hexagonal GaS was studied in optB86b-vdW, where its density equals 3.86 g/cm³ and its energy above competing phases equals -89 meV/atom. Experimentally, GaS (P63/mmc) has a density of 3.86 g/cm³ (hexagonal (lamellar)). CsAlSiO4 (space group F-43m) was studied in r2SCAN, where its density equals 3.57 g/cm³, its energy above competing phases equals 48 meV/atom and its cohesive energy equals 5.89 eV/atom. Within r2SCAN, BaAuIn (space group Pnma) is found to have a density of 8.63 g/cm³, an energy above competing phases of 20 meV/atom, a cohesive energy of 3.34 eV/atom and a states at Fermi level of 0.26 per eV per atom. Within r2SCAN, Na2BiF5 (space group Amm2) is found to have a density of 5.17 g/cm³. AlHF2 (space group P-1) was studied in r2SCAN, where its density equals 2.70 g/cm³, its energy above competing phases equals 29 meV/atom and its cohesive energy equals 4.50 eV/atom. UCo (space group Pm-3m) was studied in r2SCAN, where its density equals 13.67 g/cm³, its cohesive energy equals 4.95 eV/atom and its states at Fermi level equals 2.14 per eV per atom. When UCo (body-centered cubic, I213) is measured, the density is 15.37 g/cm³. Within r2SCAN, RbBa3(N3)Te3 (space group P2/m) is found to have a density of 4.31 g/cm³, an energy above competing phases of 19 meV/atom and a cohesive energy of 4.13 eV/atom. Within r2SCAN+U, Rb3FeO4 (space group Fmm2) is found to have a density of 3.98 g/cm³ and an energy above competing phases of 32 meV/atom. TlScF6 (space group R-3) was studied in r2SCAN+rVV10, where its density equals 5.28 g/cm³, its energy above competing phases equals 41 meV/atom and its cohesive energy equals 4.62 eV/atom. Within r2SCAN, Ba2CdAs2 (space group I4/mmm) is found to have a density of 4.65 g/cm³, an energy above competing phases of 118 meV/atom and a cohesive energy of 3.22 eV/atom. Ni6InSb (space group P-6m2) was studied in r2SCAN, where its density equals 9.75 g/cm³, its energy above competing phases equals 31 meV/atom, its cohesive energy equals 4.20 eV/atom and its states at Fermi level equals 0.56 per eV per atom. Within r2SCAN, ZrFe2Si2 (space group I4/mmm) is found to have a density of 6.03 g/cm³, an energy above competing phases of -22 meV/atom, a cohesive energy of 5.43 eV/atom and a states at Fermi level of 0.26 per eV per atom. monoclinic KClO3 was studied in r2SCAN+rVV10, where its density equals 2.50 g/cm³, its energy above competing phases equals 87 meV/atom and its cohesive energy equals 3.03 eV/atom. Experimentally, it has a density of 2.34 g/cm³ (290 K). Within r2SCAN+rVV10, Ac3Ni4Si4 (space group I4/mmm) is found to have a density of 7.46 g/cm³, an energy above competing phases of 54 meV/atom, a cohesive energy of 5.23 eV/atom and a states at Fermi level of 0.57 per eV per atom. LaPtGe3 (space group I4mm) was studied in PBE, where its density equals 8.84 g/cm³, its energy above competing phases equals -9 meV/atom, its cohesive energy equals 4.95 eV/atom and its states at Fermi level equals 0.27 per eV per atom. WRh2 (space group Cmcm) was studied in r2SCAN, where its density equals 15.11 g/cm³, its energy above competing phases equals 49 meV/atom, its cohesive energy equals 6.50 eV/atom and its states at Fermi level equals 0.76 per eV per atom.